1T-Te₂V, strained +6.75% in shear between [1-100] and [11-20]; r2SCAN+D3(BJ); electronic DOS in a window of about ±0.2 eV centered on the Fermi energy: 0.483 states/eV per atom; mean carrier speed at the Fermi energy: 3.304 10⁵ m/s; electron spin polarization in an energy window around E_F: 56.91 %; largest atomic spin magnetic moment: 1.630 Bohr magnetons; strain energy E_s: -7.504 meV per atom; shear stress τ: 0.507 GPa
MnSnTl (I4mm, tetragonal); MACE-MPA-0 (machine-learned potential) (remark: without LO-TO splitting); highest-frequency Γ mode without LO–TO splitting: 126 cm-1
CaCdO₆Sn₂ (Imm2, orthorhombic); GGA-PBEsol (remark: without LO-TO splitting); highest-frequency Γ mode without LO–TO splitting: 710 cm-1
Cu₄O₄SSc₄Se₃ (P4mm, tetragonal); r2SCAN meta-GGA; conduction-band effective mass: 1.74 m₀
CaO₄Sr₃ (Pm-3m, cubic), uniaxial strain ∥ [001]: +1%; DFT-LDA; strain energy E_s: 0.887 meV per atom; longitudinal stress in uniaxial tension (+) or compression (−): 1.877 GPa
AsF₅KORb (Imm2, orthorhombic); HSE06 hybrid DFT; energy of mixing ΔE_mix (reference states: Rb₂AsOF₅ and K₂AsOF₅, both in space group I4mm): 2.999 meV per atom
Cs₄SSe (R-3m, rhombohedral); PET-OMAD-S+D3(BJ) (machine-learned potential); compression modulus: 16 GPa
AuZn (Pm-3m, cubic), using the AuCu cell parameters; GGA-PBEsol (remark: without LO-TO splitting); highest-frequency Γ mode without LO–TO splitting: 181 cm-1